DFT results

LDA run on InCo7 (space group Fm-3m, cubic) finished: net magnetic moment μ = 1.2 Bohr magnetons per atom
r2SCAN run on Pt9MnTa2 (space group P4/mmm, tetragonal), fixed Zr2MnPt9 cell finished: net magnetic moment μ = 0.4 Bohr magnetons per atom
HSE06 run on FeIr8 (space group I4/mmm), +3% biaxial strain in the (001) plane, other dimensions held finished: net magnetic moment μ = 0.1 Bohr magnetons per atom
HSE06 run on Rh3Ru5 (space group Im-3m, cubic) finished: net magnetic moment μ = 2.0 Bohr magnetons per atom
vdW-DF2 run on Fe4IrRhSi2 (space group P-4m2) finished: net magnetic moment μ = 1.2 Bohr magnetons per atom
HSE06 run on VMn3Ag3S8 (space group R-3m, rhombohedral), ε_biax = +1.5% in the (0001) plane finished: net magnetic moment μ = 0.9 Bohr magnetons per atom
PBEsol run on Al2Ag3Cu3Ni2 (space group Pm, monoclinic) finished: net magnetic moment μ = 0.0 Bohr magnetons per atom
LDA+U run on CaCrF6 (space group R-3) finished: net magnetic moment μ = 0.2 Bohr magnetons per atom